r²SCAN+rVV10 predicts that orthorhombic CaLa2Te3 (space group Immm, No. 71) has a reflectivity for light of wavelength 450 nm of 17 %, a reflectivity for light of wavelength 550 nm of 12 %, a reflectivity for light of wavelength 633 nm of 18 % and a reflectivity for light of wavelength 650 nm of 19 %.
r²SCAN predicts that rhombohedral Mg2Ni3Zn (space group R-3m, No. 166) has a reflectivity for light of wavelength 450 nm of 43 %, a reflectivity for light of wavelength 550 nm of 61 %, a reflectivity for light of wavelength 633 nm of 69 % and a reflectivity for light of wavelength 650 nm of 69 %.
r²SCAN predicts that hexagonal Ca2Zn6Ge3 (space group P-62m, No. 189) has a reflectivity for light of wavelength 450 nm of 58 %, a reflectivity for light of wavelength 550 nm of 52 %, a reflectivity for light of wavelength 633 nm of 48 % and a reflectivity for light of wavelength 650 nm of 47 %.
r²SCAN predicts that orthorhombic Mg2Pt5Ga (space group Pbam, No. 55) has a reflectivity for light of wavelength 450 nm of 62 %, a reflectivity for light of wavelength 550 nm of 68 %, a reflectivity for light of wavelength 633 nm of 67 % and a reflectivity for light of wavelength 650 nm of 67 %.
r²SCAN predicts that tetragonal Y2ScZnC (space group P4/mmm, No. 123) has a reflectivity for light of wavelength 450 nm of 48 %, a reflectivity for light of wavelength 550 nm of 42 %, a reflectivity for light of wavelength 633 nm of 38 % and a reflectivity for light of wavelength 650 nm of 40 %.
r²SCAN predicts that orthorhombic Sc3CoAl5 (space group Amm2, No. 38) has a reflectivity for light of wavelength 450 nm of 51 %, a reflectivity for light of wavelength 550 nm of 53 %, a reflectivity for light of wavelength 633 nm of 54 % and a reflectivity for light of wavelength 650 nm of 54 %.
r²SCAN predicts that Ta2Zn3Al3 (space group Pmmm) has a reflectivity for light of wavelength 450 nm of 47 %, a reflectivity for light of wavelength 550 nm of 46 %, a reflectivity for light of wavelength 633 nm of 46 % and a reflectivity for light of wavelength 650 nm of 46 %.
r²SCAN predicts that tetragonal LaAg2Zn4 (space group I4/mmm, No. 139) has a reflectivity for light of wavelength 450 nm of 68 %, a reflectivity for light of wavelength 550 nm of 66 %, a reflectivity for light of wavelength 633 nm of 62 % and a reflectivity for light of wavelength 650 nm of 63 %.